Simulation summary

DFT-PBEsol run on gamma-SrRh₂As₂, under uniaxial strain of +2.4% in the [001] direction finished: lowest zone-center optical phonon frequency (negative if imaginary) = 95.22 cm⁻¹
DFT-r2SCAN run on MgZn₂O₃ [Immm] finished: E_form = -2.05 eV atom⁻¹
non-SCC DFTB (tight binding) run on alpha-quartz SiO₂, +6.75% [1-100]/[0001] shear strain finished: elastic strain energy = 9.127 meV/atom, shearing stress = 3.589 GPa
DFT-PBEsol run on Li4SrBi2 [R-3m] finished: Debye temperature Θ_D from the average sound velocity = 240.6 K